Computed values

Formula & Space group & Case & Functional & Remark & Result \\
\hline
Na$_{2}$ZnSiSe$_{4}$ (100) surface & #82 & 13.3 Å film & LDA & - & electron affinity (EA) 3.7 eV \\
Hf$_{2}$IrAl$_{3}$ & #166 & neutral antisite Hf on the Ir sublattice, 24-atom cell & SCAN & - & electronic density of states near the Fermi level (within about 0.4 eV) 0.696 states/eV per atom \\
ordered In$_{0.5}$Al$_{0.5}$As$_{0.25}$Sb$_{0.75}$ & #1 & neutral As self-interstitial, 32-atom cell & HSE06 & - & maximum host-atom displacement 1.278 angstrom \\
Ni6SiSb & P4/mmm & Bi substituting for Sb, 1 in 4 & r2SCAN+SOC & - & electronic density of states near the Fermi level (within about 0.4 eV) 0.644 states/eV per atom \\
Rh$_{7}$Al$_{3}$ (110) surface & #12 & 7.8 Å film & r2SCAN & - & WF 4.7 eV \\
monoclinic BaCO$_{3}$ & - & neutral Cu at an interstitial site, 40-atom cell & PBEsol & - & cell spin magnetic moment 1 Bohr magnetons; maximum atom-resolved spin moment 0.297 Bohr magnetons \\
Ba2PdO3 & Immm & - & vdW-DF-cx & - & electronic density of states near the Fermi level (within about 0.4 eV) 0.242 states/eV per atom \\
IrAsTe (001) surface & #198 & 6.2 Å film & HISS & doubtful: it includes the strain energy of another functional's geometry & surface energy per unit area 1.2 J/m^2 \\